Within PBE, a (101) slab of tetragonal Pb2 Pd1 (I4/mcm, no. 140) (film 11.3 angstroms in thickness) is found to have an E_surf of 0.48 J/m^2.
Within PBEsol, ZrTi3N4 (C2/m) (remark: doubtful: it includes the strain energy of another functional's geometry) is found to have a formation enthalpy of -1.90 eV/atom.
An ultrathin sheet of monoclinic ordered ZrSnS2.5Se1.5 (Pm, no. 6) (layer number N = 1) was studied in LDA (remark: doubtful: it includes the strain energy of another functional's geometry), where its formation enthalpy equals -0.87 eV/atom.
Within revTPSS, the point defect S_{C} (site 3 of 3) in monoclinic C1 Hf2 N1 (C2, no. 5) (1 in every 9 substituted) (remark: doubtful: it includes the strain energy of another functional's geometry) is found to have an energy of substitution of 0.94 eV.